DFT results

clean Ru(0001) surface, tricarbonyl(trimethylenemethane)ruthenium adsorbed on a full inhibitor layer of benzotriazole (bound by benzotriazole → C6H5N3*; 1.9 per nm²), less one molecule per cell,, 1.57 nm² slab cell, gas phase at 10 Pa
functional: transition-state theory on r²SCAN+rVV10
remark: not checked against measurements; with estimated vibrations
log10 of the equilibrium fractional coverage by the intact molecule at 250 °C, ignoring reactions: 0.0

CO⁺ formation by elimination of neutral MnBr(CO) from gas-phase MnBr(CO)$_{2}$⁺
functional: ωB97M-V//ωB97X-D3(BJ)
remark: not checked against measurements
energy change on dissociation at 0 K: 7.92 eV

clean W(110) surface, reaction HfI4 → HfI3* + I* at a full inhibitor layer of acetylacetone (enol) (bound by Hacac → C5H7O2* + ½ H2; 2.7 per nm²), less one molecule per cell,, 1.48 nm² surface unit cell
functional: r²SCAN+rVV10
Bader charge on the reacting Hf atom in the transition state: 1.96 e
Bader charge on the reacting I atom in the transition state: -0.37 e

dissociative attachment process e + PbO$_{2}$ → O⁻ + PbO in the gas phase
functional: ωB97M-V//ωB97X-D3(BJ)
remark: not checked against measurements
thermochemical threshold at 0 K: 0.11 eV

the product complex of the gas-phase silylation ZrF4 + Si2H6 → Zr(SiH3)F3 + SiH3F, singlet
functional: ωB97X-D3(BJ)
interatomic distance R(Zr-F) for the bond cleaved during the reaction: 2.38 Å
Mayer bond order of the Zr–F bond broken in the reaction: 0.17
breaking Si–Si bond length: 3.80 Å
Mayer bond index of the scissile Si–Si bond: 0.00
zirconium–silicon distance for the bond that the reaction forms: 2.74 Å
Zr-Si Mayer bond order (bond formed by the reaction): 0.90

amorphous Ta$_{2}$O$_{5}$ film surface with an areal OH density of 4.7/nm², HfCl4 adsorbed on a full inhibitor layer of aniline (bound by aniline + OH* → C6H6N* + H2O; 3.9 per nm²), less one molecule per cell,, 1.27 nm² surface unit cell
functional: transition-state theory on HSE06-D3(BJ)//r²SCAN+rVV10
remark: not checked against measurements; one patch of a glass that a learned potential made; the slab has a lower form; with estimated vibrations
activation energy for molecular desorption from the Arrhenius equation at 250 °C: 1.25 eV
base-10 logarithm of the rate constant for desorption of the intact molecule in s⁻¹ at 150 °C: 2.8
base-10 logarithm of the rate constant for desorption of the intact molecule in s⁻¹ at 250 °C: 5.7
base-10 logarithm of the rate constant for desorption of the intact molecule in s⁻¹ at 350 °C: 7.6

O_Al defect 2.2 Å beneath the Al/Ir-terminated (110) surface of IrAl, optimized geometry has O off its nominal site
functional: BEEF-vdW on rescaled rev-vdW-DF2 geometries
remark: the same calculation in rev-vdW-DF2 missed its lab check on pure metals; metastable, as the impurity lies over 1 eV lower away from the site; reference state: a whole plane shifted sideways, so it may depend on the slab's size
E$_{segr}$ from a like site at 4.4 Å depth to this site (negative if exothermic): 0.40 eV

D8m Mo$_{5}$Si$_{3}$, monocrystalline, zero surface specularity, mean over crystallographic orientations
functional: PBEsol + a Boltzmann size-effect model
remark: not checked against measurements; its bulk resistivity comes from a calculation that missed its lab check
line resistivity at 295 K (5 nm CD, aspect ratio 1): 74.3 μΩ·cm
line resistivity at 295 K (10 nm CD, aspect ratio 1): 58.4 μΩ·cm
line resistivity at 295 K (20 nm CD, aspect ratio 1): 50.8 μΩ·cm
line resistivity at 295 K (50 nm CD, aspect ratio 1): 46.5 μΩ·cm

NbS (space group P$\bar{6}$m2)
functional: r²SCAN + Boltzmann transport with electron-phonon scattering
remark: this method missed its lab check
phonon-limited electrical resistivity along a at 295 K: 23.3 μΩ·cm
c-axis phonon-limited resistivity at 295 K: 12.9 μΩ·cm
resistivity due to phonon scattering at T = 295 K (1/σ$_{avg}$, with σ averaged over directions): 18.4 μΩ·cm
electron mean free path λ at 295 K, from the ρλ product and the phonon-limited resistivity: 4.41 nm

an isolated pair of neutral Mg and Al atoms, lowest electronic state found, relative to the separate atoms
functional: scalar-relativistic ωB97M-V
remark: not checked against measurements
interaction energy at a separation of 2.4 Å: 0.239 eV
interaction energy at a separation of 2.6 Å: -0.095 eV

isolated system of one neutral lithium atom and one neutral tungsten atom, pair potential normalized to the Coulomb repulsion of the bare nuclei, lowest electronic state obtained
functional: scalar-relativistic r²SCAN
remark: not checked against measurements; lacks spin-orbit coupling, which matters here
screening function Φ(R = 2.2 Å): -0.000504

gas-phase electron-impact dissociative ionization SnF(NH$_{2}$) + e⁻ → F⁺ + Sn(NH$_{2}$) + 2e⁻
functional: PBE0-D3(BJ)//ωB97X-D3(BJ)
remark: not checked against measurements
thermochemical threshold at 0 K: 22.53 eV

the gas-phase ion-pair formation e⁻ + AcOnBu → nBu⁺ (rearranged) + OAc⁻ + e⁻, parent molecule: butyl acetate
functional: ωB97M-V//ωB97X-D3(BJ)
remark: not checked against measurements
thermochemical threshold at 0 K: 7.57 eV

bare CoSi2(111), ending in a Si-Co-Si trilayer, surface Si atom (bonded to 3 Co and Si, and to Co of the adsorbate; 0.1 Å above the adsorbate-free surface's top heavy atom) beside reacted Co(CO)3(NO) (split into C2CoNO3 (on Co and Si) and CO (on Co)), coverage 0.91 per nm²
functional: r²SCAN on r²SCAN+rVV10 geometries
remark: other products may be lower
Bader atomic charge q(Si) in the electronic ground state: 0.58 e
final-state partial charge on Si from Bader analysis, including the charge of the core hole: -0.30 e

amorphous gallium-zinc oxide (1:2 Ga:Zn), Zn atom (bonded to 4 O; 3.27 Å from the defect) at an O vacancy holding two H (charge +2; as one H on metal and a hydroxyl; the missing O was bonded to 1 Ga and 3 Zn; nearest metals Ga at 1.9 Å, Zn at 1.9 Å, Zn at 2.1 Å, Zn at 2.8 Å and Zn at 3.3 Å)
functional: r²SCAN
remark: such values missed their lab check; a learned potential made the glass
C_Q(⁶⁷Zn): -24.0 MHz
quadrupole asymmetry parameter η: 0.61

zincblende InP (space group F$\bar{4}$3m), point defect O$_{P}$, charge 0, spin 1/2, about Td symmetry, nucleus: P with 4 In at 2.55 to 2.58 Å, 4.09 Å from the atom with the most spin, mean of 12 alike
functional: HSE
remark: the isotropic part lacks core polarization
A$_{iso}$(³¹P): 50.2 MHz
³¹P dipolar HFC A$_{dip}$ (A∥ = A$_{iso}$ + 2A_dip): 5.95 MHz

a-Ga$_{2}$O$_{3}$, Ga atom (bonded to 4 O at 1.82 to 1.94 Å), quenched sample no. 2, free of defects
functional: HSE06 on r²SCAN geometries
remark: such values missed their lab check; a learned potential made the glass
gallium-71 quadrupolar coupling C_Q: 23.7 MHz

SiH$_{3}$CH$_{2}$CHCH$_{2}$ adsorbed on the (010) surface of NiSi with mixed Ni/Si termination (lattice parameters b < a < c)
functional: rev-vdW-DF2
shortest adsorbate-to-substrate C–Si bond distance: 1.94 Å
shortest adsorbate-to-substrate Si–Ni bond distance: 2.29 Å
shortest Si-Si bond length at the adsorbate/surface interface: 2.84 Å
shortest adsorbate-to-substrate H–Ni bond distance: 1.58 Å
longest C-C bond length in the adsorbate: 1.55 Å
C–Si bond distance in the adsorbate: 1.90 Å

a-InGaZnO (In:Ga:Zn = 1:3:2), Zn atom (bonded to 4 O; to 5 O without the defect; 2.26 Å from the defect) at an O vacancy holding one H (charge +1; as H on metal; the missing O was bonded to 1 Ga and 3 Zn; nearest metals Ga at 1.7 Å, Zn at 2.1 Å, Zn at 2.1 Å, Zn at 2.3 Å and Ga at 3.0 Å)
functional: LAK on r²SCAN geometries
remark: such values missed their lab check; a learned potential made the glass
C_Q(⁶⁷Zn): -36.2 MHz

a-InGaZnO (In:Ga:Zn = 2:1:1), H atom (neighbours Zn at 1.64 Å (which has 3 O), In at 1.98 Å (6 O), In at 2.44 Å (6 O); nearest O at 2.54 and 2.61 Å) at interstitial H (charge -1; as H on metal; nearest metals Zn at 1.6 Å, In at 2.0 Å, In at 2.4 Å, Zn at 2.8 Å and Ga at 3.7 Å)
functional: LAK on r²SCAN geometries
remark: such values missed their lab check, which had only other elements; a learned potential made the glass; usually not the lowest form at this charge; includes a lasting rearrangement of the glass
nuclear quadrupole coupling constant C_Q of ²H: 0.063 MHz
quadrupole asymmetry parameter η: 0.40

reaction NbBr$_{5}$* + SiCl$_{3}$* → NbBr$_{4}$* + SiBrCl$_{3}$* on the Si-terminated NbSi$_{2}$(10$\bar{1}$2) surface
functional: harmonic transition-state theory on rev-vdW-DF2
remark: this method missed its lab check on barriers; further bonds break past the saddle
log10 of the site-normalized forward rate constant in s⁻¹ at unit coverages, 200 °C: 1.1
log10 of the site-normalized forward rate constant in s⁻¹ at unit coverages, 300 °C: 3.1
log10 of the site-normalized forward rate constant in s⁻¹ at unit coverages, 400 °C: 4.5
log10 of the reverse rate coefficient in s⁻¹ per surface site at 300 °C, for unit coverages of the reacting species: 5.8

initially bare β-Si3N4(10-10), after adsorbing 0.8 HCl per nm², 1.32 nm² cell
functional: r²SCAN+rVV10
remark: a rebuilt layer, which a real surface needn't reach; from a provisional projection
mean ICOHP per Cl–Si bond, added Cl with 1 Si neighbours: -7.88 eV
mean BO(Cl–Si) by ICOBI, added Cl bonded to 1 Si: 0.89

Ta (space group Im$\bar{3}$m), interstitial manganese (Mn$_{i}$) diffusion
functional: PBEsol on r²SCAN geometries
remark: not checked against measurements; a lower path may be missing; activation energies built on it missed their lab check
3D migration barrier: 0.25 eV

a-InGaZnO$_{4}$ at a low density of 5.24 g/cm³, O atom (bonded to 1 In, 1 Ga and 2 Zn; to 2 In and 2 Zn without the defect; 2.39 Å from the defect) at an O vacancy (charge 0; the missing O was bonded to 2 Ga and 1 Zn; nearest metals Zn at 1.5 Å, Ga at 1.5 Å, Ga at 2.6 Å, In at 3.3 Å and In at 3.8 Å)
functional: r²SCAN
remark: not checked against measurements; a learned potential made the glass; includes a lasting rearrangement of the glass; with the core hole its sign may differ
initial-state O 1s core-level binding energy shift relative to the O average in the defect-free film: -0.22 eV
initial-state chemical shift of the O 1s XPS binding energy from the same atom's defect-free value: 0.14 eV

polar orthorhombic (Pca21) Hf0.5Zr0.5O2 with Sr on 3.12% of the cation sites and compensating vacancies on 1.56% of the O sites, (111) film at 0% biaxial strain, one quasi-random Zr16Hf15SrO63 cell
functional: DFT-LDA
remark: not checked against measurements
a: 5.206 Å
unit-cell edge b: 5.006 Å
lattice constant c: 5.037 Å

the gas-phase ligand exchange WF6 + Al(CH3)3 → W(CH3)F5 + Al(CH3)2F
functional: CCSD(T)//ωB97X-D3(BJ)
remark: not checked against measurements
298 K reaction enthalpy: -37.2 kJ/mol

am-SiO$_{2}$ with a surface OH concentration of 4.1 per nm², surface O atom (bonded to Si, and to Si of the adsorbate; 0.6 Å below the adsorbate-free surface's top heavy atom; one of 3 alike) beside the adsorbed product of the step O-H* + (O)2SiHCl* → (O)3SiH* + HCl (earlier: SiHCl3 binds at O-H and loses Cl as HCl, then the grafted group loses Cl as HCl to another O-H), surface concentration Γ = 0.69 nm⁻²
functional: PBEsol ΔSCF on r²SCAN+rVV10 geometries
remark: its lab check passed, but had no case like this; one small patch, and a learned potential made the glass; the surface is metastable, as it has a lower form; the product may have lower forms
O 1s BE (vs. E$_{vac}$ of the adsorbate-free surface, one-point calibration to experiment): 538.30 eV
ΔBE(O 1s) vs. the substrate peak: 0.14 eV

w-AlN:B with B at 25% of cation sites, filling adjacent (0001) cation layers successively, Al$_{36}$B$_{12}$N$_{48}$ supercell, cell shape and volume relaxed to zero stress
functional: GGA-PBEsol
remark: the same calculation in r2SCAN+rVV10 missed its lab check
high-frequency dielectric constant perpendicular to the c axis: 4.64
optical dielectric constant along the c-axis: 4.73

single Sc atom on freestanding 1T-ZrS$_{2}$ monolayer with one S vacancy in the top S layer
functional: r²SCAN+rVV10
remark: this method missed its lab check; may not be converged
energy at the top of the pass-through barrier, relative to the atom far from the sheet: -2.78 eV
transition-state energy for passing through the sheet, relative to bulk Sc: 1.41 eV
energy at the through-sheet saddle point with respect to an adatom on the defect-free sheet: 2.05 eV

monoclinic HfO$_{2}$ (space group P2$_{1}$/c), point defect Fe$_{i}$, charge +1, spin 3/2, about Ci symmetry, nucleus: Hf with 7 O at 2.03 to 2.26 Å, 4.68 Å from the atom with the most spin, mean of 2 alike
functional: r²SCAN on HSE06 geometries
local spin population from Voronoi analysis: 0.002 electrons

a-InGaZnO (In:Ga:Zn = 1:3:6), Ga atom (neighbours O at 1.80, 1.84 and 1.93 Å; H at 1.60 Å; nearest metal Zn at 2.95 Å; 1.6 Å from the defect) at interstitial H (charge -1; as H on metal; nearest metals Ga at 1.6 Å, Zn at 1.9 Å, Zn at 2.6 Å, Ga at 2.7 Å and Ga at 3.1 Å)
functional: LAK ΔSCF on r²SCAN geometries
remark: not checked against measurements; a learned potential made the glass; usually not the lowest form at this charge; without the cell's charged background, about 0.2 eV higher per unit of positive charge
ΔBE(Ga 2p) relative to the Ga mean in the defect-free film: -0.26 eV

AbA/CaC/AbA/BaB-stacked 4-layer WS$_{2}$, stacking sequence read from the bottom up, capital letters denote anions
functional: rev-vdW-DF2 with spin-orbit coupling
remark: not checked against measurements
ΔV (electrostatic potential averaged over atomic sites, layer 2 − layer 1, counted from the bottom): 67.9 mV
ΔV (electrostatic potential averaged over atomic sites, layer 3 − layer 2, counted from the bottom): -60.4 mV
ΔV (electrostatic potential averaged over atomic sites, layer 4 − layer 3, counted from the bottom): -9.1 mV